Simulation summary

TASK on r²SCAN geometries predicts that the I1 stacking fault on (0001) in hexagonal ZnO (zinc(II) oxide) in P6₃mc (2% biaxial compressive strain in the plane, periodic repeat of 51 Å) (remark: not checked against measurements) has a computed band gap narrowing of 0.017 eV, a valence band edge relative to the perfect crystal's of 0.008 eV and a conduction band edge relative to the perfect crystal's of -0.009 eV.

TASK on r²SCAN geometries gives the I2 stacking fault on (0001) in hexagonal GaN (gallium(III) nitride) in P6₃mc (periodic images 52 Å apart) (remark: not checked against measurements) a computed band gap narrowing of 0.089 eV, a valence band edge relative to the perfect crystal's of 0.046 eV and a conduction band edge relative to the perfect crystal's of -0.043 eV.

TASK on r²SCAN geometries predicts that the antiphase boundary on (110) in cubic InP (indium(III) phosphide) in F4̄3m (with in-plane displacement from the ideal configuration, normal strain ε_⊥ = −3%, including work against constant σ_⊥, fault repeat distance 28 Å) (remark: not checked against measurements) has a computed band gap narrowing of 0.495 eV, a valence band edge relative to the perfect crystal's of 0.423 eV and a conduction band edge relative to the perfect crystal's of -0.073 eV.

TASK on r²SCAN geometries predicts that the double Shockley stacking fault (5,1) on (0001) in hexagonal SiC (silicon carbide) in P6₃mc (6H polytype, Zhdanov notation read towards the Si face, fault repeat distance 45 Å) (remark: not checked against measurements; a shift away from the gap comes only from the repetition) has a computed band gap narrowing of 0.369 eV, a valence band edge relative to the perfect crystal's of -0.007 eV and a conduction band edge relative to the perfect crystal's of -0.376 eV.